1. CsKSnZn (Ama2, No. 40), neutral Sn vacancy defect, 32-atom supercell, referenced to the pure elements: r²SCAN+rVV10 defect formation energy 2.18 eV
2. AlGa3N2Sb2 (P1, No. 1), neutral N vacancy defect (site 2 of 4), 32-atom supercell, referenced to the pure elements: BLYP (remark: doubtful: it includes the strain energy of another functional's geometry) defect formation energy 1.34 eV
3. I2O4Pb3Te (C2, No. 5), neutral Pb vacancy defect (site 3 of 3), 30-atom supercell, referenced to the pure elements: GGA-PBEsol defect formation energy 3.94 eV
4. La3Pt4Ge4 (Immm), neutral Pt interstitial, 33-atom cell, from the pure elements: WC (remark: doubtful: it includes the strain energy of another functional's geometry) defect formation energy -0.05 eV